DFT results

Q: What does DFT (PBEsol) give for MgYIr2Ga2 (space group P-3m1)?
A: The frequency of the lowest Γ-point optical mode (negative values denote imaginary frequencies) is 65.93 cm⁻¹, the ab-plane electron-phonon resistivity at room temperature is 21.45 uOhm cm, the c-axis electron-phonon resistivity at room temperature is 74.14 uOhm cm, the dimensionless electron–phonon coupling λ<sub>el</sub>-ph is 0.375 and the electron mean free path at room temperature is 8.076 nm.

Q: What does r2SCAN meta-GGA give for CaAgCu (space group P4/nmm)?
A: The crystallographic density D<sub>x</sub> is 5.489 g/cm^3, the mean nearest-neighbor separation is 2.802 Å, the unit-cell edge length a is 4.184 Å, the unit cell dimension c is 7.309 Å and the Ag-site bond length averaged over the 8 nearest neighbours is 2.816 Å.

Task: estimate the r2SCAN-L result for MgNb<sub>2</sub>Ti (space group P4/mmm).
Answer: formation energy 0.12 eV/atom

Task: estimate the SevenNet-0 (machine-learned potential) result for NiAgIn<sub>4</sub> (space group P4/mmm).
Answer: mean atomic volume 22.5 A^3/atom

Task: estimate the HSE06 hybrid DFT result for SnGe<sub>4</sub> (space group R3m) (at a pressure of 6 GPa).
Answer: calculated energy gap 0.00 eV

Q: What does B1WC give for HgInBr (space group F-43m)?
A: The calculated smallest direct gap is 2.820 eV.

Q: What does DFT (PBEsol) give for Sc4TiVCo6 (space group C2/m)?
A: The frequency of the lowest Γ-point optical mode (negative values denote imaginary frequencies) is 92.93 cm⁻¹.

Task: estimate the r2SCAN meta-GGA result for PtAs2 (space group Pa-3).
Answer: unit-cell edge length a 6.009 Å, crystallographic density D<sub>x</sub> 10.56 g/cm^3, mean nearest-neighbor separation 2.447 Å and average bond length from Pt to its 6 closest atoms 2.509 Å
In the lab, it shows a = 5.93 Å (pyrite) and a density of 10.5 g/cm³ (sperrylite, mineral specific gravity).